Calculated properties

Within PBEsol, ScZrNi4Ga2 intermetallic (Amm2, No. 38) is found to have a density of states within about 0.4 eV of the Fermi energy of 0.633 states/eV per atom.
The (001) facet of gold tin germanide Au3Sn2Ge2 (C2/m, No. 12) (thickness t = 6.2 Å) was studied in HSE06 (remark: doubtful: it includes the strain energy of another functional's geometry), where its E_surf equals 0.61 J/m^2.
A neutral vacant N site (next to 3 Mo and 3 Nb) in niobium molybdenum chromium nitride Nb2MoCrN4 (Pm, No. 6) (periodic cell with 32 atoms) was studied in r²SCAN+rVV10, where its density of states within about 0.4 eV of the Fermi energy equals 0.313 states/eV per atom, its net spin magnetisation per cell equals 0.090 μ_B and its largest on-site spin moment equals 2.374 μ_B.
The (100) facet of BaMgGaSn2 intermetallic (I-4m2, No. 119) (thickness t = 9.4 Å) was studied in MS0 (remark: doubtful: it includes the strain energy of another functional's geometry), where its E_surf equals 0.61 J/m^2.